DFT results

A Zn atom (bonded to 4 O; 2.78 Å from the defect) at interstitial H (charge -1; as H on metal; nearest metals Zn at 1.6 Å, Zn at 1.7 Å, Zn at 2.2 Å, Zn at 2.8 Å and Zn at 3.2 Å) in amorphous Ga-Zn-O with Ga:Zn = 1:5 was studied in HSE06 on r2SCAN geometries (remark: such values missed their lab check; a learned potential made the glass; usually not the lowest form at this charge; includes a lasting rearrangement of the glass; the sign means little, as η is near 1), where its nuclear quadrupole coupling constant C_Q of ⁶⁷Zn equals 21.8 MHz.